- wurtzite AlN(0001) film sandwiched between two Ag(001) electrodes under short-circuit boundary conditions, 8 cation planes thick, fcc Ag strained to fit the film, abrupt single-domain model, at the interface that the polarization points toward: r2SCAN+rVV10 (remark: not checked against measurements; the electrode is strained by up to 7.0%; an electrode reconstructed) distance from the film's outermost cations to the electrode's first plane 2.38 Å, buckling of the electrode's first plane 0.19 Å, Bader charge of the nearer half of the electrode -4.41 e/nm², mean Bader charge of the film's outermost N -2.39 e, greatest height of the film's N beyond its outermost cations -0.59 Å